{"compound": "IrH adsorbed on Ir(111)", "method": "rev-vdW-DF2", "d_min(Ir_ads-Ir_surf) [angstrom]": 2.45, "Ir-H bond length of the adsorbed species [angstrom]": 1.63}